DFT results

Na2Cu3O4 in No. 12
functional: r2SCAN
nearest-neighbour Cu–O distance: 1.95 Å
nearest-neighbour Na–O distance: 2.30 Å

K2YNpTe4 in No. 10, neptunium-237 Mössbauer spectra
functional: r2SCAN+rVV10
Np isomer shift relative to NpAl2: 24 mm/s